DFT results

Task: estimate the r2SCAN+rVV10 result for a substrate-free GeO2 film (tetragonal rutile, P42/mnm) with (001) orientation and 10 layers of cations (2 by 2 cell, each surface having taken up 4 HF for every 78 Å²) (remark: not checked against measurements).
Answer: mean cation–OH bond distance for 1-fold coordinated OH at the surface 1.75 Å, mean net Bader charge of OH attached to 1 cation at the surface -0.55 e, average M–OH bond length for surface OH coordinated to 2 cations 1.94 Å and mean Bader charge of surface μ_2-OH -0.61 e